MgCd₂AsClI₂ (Pm)
functional: PBEsol
CBM effective mass: 0.20 m0

BaCdH₂O₂F₂ (Pm)
functional: PBEsol+D3(BJ)
CBM effective mass: 0.46 m0

Ca₂Zn₂OSe₂F₂ (I4/mmm)
functional: PBEsol
CBM effective mass: 0.35 m0

Lu3ScC2F4 (Cm)
functional: r2SCAN+SOC
remark: doubtful
CBM effective mass: 0.56 m0

KAgGa₂S₄ (I-42m)
functional: mBEEF
CBM effective mass: 0.24 m0

Al₂CS (I-42d)
functional: r2SCAN
CBM effective mass: 0.32 m0

KNaGe₂H₆ (Pm)
functional: PBEsol
CBM effective mass: 0.38 m0

RbNaLi2Se2 (P4mm)
functional: PBEsol
CBM effective mass: 0.26 m0